Calculated properties

r2SCAN predicts that MgTiRhIr (space group F-43m, cubic) has a density of states at the Fermi energy of 0.071 per eV per atom.

r2SCAN predicts that LaRuZn2 (space group C2/c, monoclinic) has a density of states at the Fermi energy of 0.55 per eV per atom.

r2SCAN gives Nb2Fe3Ir (space group P63/mmc, hexagonal) a density of states at the Fermi energy of 0.87 per eV per atom.

r2SCAN gives Sc4GeSe3 (space group Cmmm, orthorhombic) a density of states at the Fermi energy of 0.40 per eV per atom.

r2SCAN predicts that WRu3 (space group Pm-3m, cubic) has a density of states at the Fermi energy of 0.86 per eV per atom.

r²SCAN+U gives Sr2Ti2O5 (space group Cmmm, orthorhombic) a density of states at the Fermi energy of 0.013 per eV per atom.

r2SCAN predicts that Ti3Ta (space group Pmm2) has a density of states at the Fermi energy of 1.15 per eV per atom.

r²SCAN+rVV10 predicts that CaNiBi2 (space group P4/nmm, tetragonal) has a density of states at the Fermi energy of 0.58 per eV per atom.

r2SCAN gives Hf2Zn3Ga (space group Fmmm, orthorhombic) a density of states at the Fermi energy of 0.37 per eV per atom.

r2SCAN gives Y2IrAl4Ge2 (space group I4/mmm, tetragonal) a density of states at the Fermi energy of 0.21 per eV per atom.

r2SCAN predicts that LaYAu (space group P4/nmm) has a density of states at the Fermi energy of 0.91 per eV per atom.

r2SCAN gives Ca2AgSi (space group Fm-3m, cubic) a density of states at the Fermi energy of 0.49 per eV per atom.

r2SCAN predicts that Ba2Au6ZnGa (space group R-3m, rhombohedral) has a density of states at the Fermi energy of 0.38 per eV per atom.

r2SCAN predicts that Sc2NiRhIn4 (space group Amm2, orthorhombic) has a density of states at the Fermi energy of 0.54 per eV per atom.

r2SCAN gives LaMoB3 (space group P21/m, monoclinic) a density of states at the Fermi energy of 0.34 per eV per atom.

r2SCAN predicts that Mg14AlSi (space group Amm2) has a density of states at the Fermi energy of 0.37 per eV per atom.

r2SCAN predicts that VFe3 (space group Fm-3m, cubic) has a density of states at the Fermi energy of 0.49 per eV per atom.

r2SCAN gives Sc6GeSi2S3 (space group C2/m, monoclinic) a density of states at the Fermi energy of 0.23 per eV per atom.

r2SCAN predicts that TaGeSi (space group P4/nmm) has a density of states at the Fermi energy of 0.41 per eV per atom.

r2SCAN gives Cr2TiSe4 (space group C2/m, monoclinic) a density of states at the Fermi energy of 0.11 per eV per atom.

r2SCAN gives Hf2AuP (space group R-3m, rhombohedral) a density of states at the Fermi energy of 0.36 per eV per atom.

r2SCAN predicts that Ca2Rh3IrSn4 (space group P-4m2) has a density of states at the Fermi energy of 0.49 per eV per atom.

r2SCAN gives Mg8Pt2Au (space group C2/m, monoclinic) a density of states at the Fermi energy of 0.34 per eV per atom.

r2SCAN gives InGaSn (space group I4mm, tetragonal) a density of states at the Fermi energy of 0.41 per eV per atom.